Calculated properties

## In2LiPd in #225
LAK results
remark: not checked against measurements
SF, summed over both spins: 24.4 Å⁻²
Fermi velocity averaged over the Fermi surface: 13.0 ×10⁵ m/s
density of states at the Fermi level: 0.208 states/(eV atom)

## Ni2ScAl in Fm-3m
DFT-HSE06 results
remark: not checked against measurements; this method has a lower state, which isn't used
SF, summed over both spins: 34.8 Å⁻²
Fermi velocity averaged over the Fermi surface: 6.93 ×10⁵ m/s
density of states at the Fermi level: 0.433 states/(eV atom)